Computed values

Task: estimate the PBEsol ΔSCF on r2SCAN+rVV10 geometries result for a surface N atom (bonded to H and Si, and to Hf of the adsorbate; accepting an H bond from N; level with the adsorbate-free surface's top heavy atom) beside the adsorbed product of the step N-H* + Hf(NEtMe)4 → N-Hf(NEtMe)3* + HNEtMe on NH₂-functionalized α-cristobalite SiO₂(101) (4.9 groups/nm²) (surface coverage 0.61 nm⁻²) (remark: its lab check passed, but had no case like this; one of several forms of this termination; the surface is metastable, as it has a lower form; the product may have lower forms).
Answer: BE(N 1s) relative to E_vac of the surface prior to adsorption (single-line experimental calibration) 401.36 eV

Task: estimate the PBEsol ΔSCF on r2SCAN+rVV10 geometries result for an N atom (in C6H19N2Si, which has no bond to the surface; bonded to H, 2 C and Si; donating an H bond to O) of reacted SiMe2(NMe2)2 (turned into C6H19N2Si (with H from the slab, with no bond to the surface)) on TiN(111), with a full layer of O in the places of the next N, and H on one O in three (coverage 1.08 per nm²) (remark: its lab check passed, but had no case like this; an idealized termination; other products may be lower; the hole is probably overscreened in this small cell; a charge-transfer final state, so the main line may lie higher).
Answer: Fermi-referenced N 1s XPS binding energy calibrated to a single measured peak 402.00 eV and N 1s CLS relative to the substrate component 4.57 eV

Task: estimate the r2SCAN ΔSCF on r2SCAN+rVV10 geometries result for a surface N atom (bonded to 2 Si, and to Hf of the adsorbate; 0.2 Å below the adsorbate-free surface's top heavy atom; one of 3 alike) beside intact adsorbed Hf(NMe2)4 on clean β-Si₃N₄(0001) surface (surface coverage 0.67 nm⁻²) (remark: its lab check passed, but had no case like this; the surface is metastable, as it has a lower form; partly dissociated, with a bond stretched by over 18%).
Answer: BE(N 1s) relative to E_vac of the surface prior to adsorption (single-line experimental calibration) 401.99 eV, N 1s CLS relative to the substrate component -0.65 eV, N 1s core-level shift excluding final-state screening, relative to the same line of the substrate -0.37 eV and final-state contribution to the N 1s core-level shift relative to the substrate peak -0.28 eV

Q: What does PBEsol ΔSCF on r2SCAN+rVV10 geometries give for a surface N atom (bonded to 2 H and Al, and to Hf of the adsorbate; 0.1 Å above the adsorbate-free surface's top heavy atom) beside the adsorbed product of the step N-H* + HfCl4 → N-HfCl3* + HCl on (101̄0) surface of AlN with one NH₂ group bound to each outermost aluminum atom and one hydrogen atom to each outermost nitrogen atom (surface coverage 1.08 nm⁻²) (remark: its lab check passed, but had no case like this; the product may have lower forms)?
A: The BE(N 1s) relative to E_vac of the surface prior to adsorption (single-line experimental calibration) is 402.81 eV and the N 1s CLS relative to the substrate component is 1.87 eV.

Task: estimate the r2SCAN ΔSCF on r2SCAN+rVV10 geometries result for an N atom (bonded to H and 2 C, and to Al of the surface) of intact adsorbed HNMe2 on amorphous Al₂O₃ bearing 7.2 OH groups per square nanometer (surface coverage 0.90 nm⁻²) (remark: one small patch, and a learned potential made the glass; the surface is metastable, as it has a lower form).
Answer: BE(N 1s) relative to E_vac of the surface prior to adsorption (single-line experimental calibration) 405.89 eV

Q: What does PBEsol ΔSCF on HSE06 geometries give for an added N atom (bonded to 1 H at 1.02 Å, 1 Ga at 1.91 Å, 1 Zn at 2.02 Å and 1 Hf at 2.16 Å; 0.7 Å into the amorphous InGaZn4O7 from the interface) at an O vacancy with added NH (charge 0; 1.2 Å into the amorphous InGaZn4O7 from the interface) in a stack of amorphous HfO₂ film on amorphous InGaZn₄O₇ (remark: atoms' shifts narrowly missed their lab check; one small model of the interface)?
A: The binding energy (BE) of nitrogen 1s electrons referred to the top of the valence band of amorphous InGaZn₄O₇, calibrated using one measured line is 395.85 eV.

Task: estimate the RPBE ΔSCF on r2SCAN+rVV10 geometries result for an N atom (in C8H24N4Ta; bonded to 2 C and Ta, and to Ru of the surface; one of 3 alike) of the adsorbed product of the step Ta(NMe2)5 → Ta(NMe2)4* + NMe2* on clean Ru(0001) (surface coverage 0.99 nm⁻²) (remark: its lab check passed, but had no case like this; the product may have lower forms).
Answer: Fermi-referenced N 1s XPS binding energy calibrated to a single measured peak 399.05 eV

Q: What does r2SCAN ΔSCF on r2SCAN+rVV10 geometries give for an N atom (bonded to 2 C and Ta, and to Ir of the surface; one of 3 alike) of intact adsorbed Ta(NMe2)5 on clean Ir(111) (surface coverage 0.98 nm⁻²) (remark: its lab check passed, but had no case like this; partly dissociated, with a bond stretched by over 18%)?
A: The Fermi-referenced N 1s XPS binding energy calibrated to a single measured peak is 398.51 eV.

Q: What does HSE06 ΔSCF on r2SCAN+rVV10 geometries give for an N atom (in C6H18N3Zr; bonded to 2 C and Zr, and to Zr of the surface; N-C 1.46 to 1.47 Å, N-Zr 2.24 Å, N-surface Zr 2.32 Å) of reacted Zr(NMe2)4 (split into C6H18N3Zr (on O and Zr) and C2H6N (on Zr)) on bare monoclinic-phase ZrO₂ (1̄11) substrate (surface coverage 0.75 nm⁻²) (remark: its lab check passed, but had no case like this; other products may be lower)?
A: The BE(N 1s) relative to E_vac of the surface prior to adsorption (single-line experimental calibration) is 403.29 eV.

Task: estimate the r2SCAN ΔSCF on r2SCAN+rVV10 geometries result for an N atom (bonded to 2 H and N, and to Hf of the surface) of intact adsorbed N2H4 on amorphous HfO2 with 6.7 OH per nm² (coverage 0.84 per nm²) (remark: its lab check passed, but had no case like this; one small patch, and a learned potential made the glass).
Answer: BE(N 1s) relative to E_vac of the surface prior to adsorption (single-line experimental calibration) 405.92 eV

Task: estimate the r2SCAN ΔSCF on r2SCAN+rVV10 geometries result for an N atom (in C6H16NSi; bonded to 2 C and Si) of reacted SiH3(NiPr2) (split into C6H16NSi (on O) and H (on Mo)) on Mo(110), with half a layer of O in threefold hollows (2×1) (coverage 0.89 per nm²) (remark: its lab check passed, but had no case like this; other products may be lower; the hole is probably overscreened in this small cell).
Answer: Fermi-referenced N 1s XPS binding energy calibrated to a single measured peak 398.34 eV

Q: What does RPBE ΔSCF on r2SCAN+rVV10 geometries give for an N atom (bonded to 2 C and Hf, and to Ti of the surface; one of 2 alike) of intact adsorbed HfCp(NMe2)3 on bare C54-TiSi2(001) (coverage 0.64 per nm²) (remark: its lab check passed, but had no case like this; the thin slab distorts; the surface is metastable, as it has a lower form; partly dissociated, with a bond stretched by over 18%)?
A: The Fermi-referenced N 1s XPS binding energy calibrated to a single measured peak is 398.46 eV.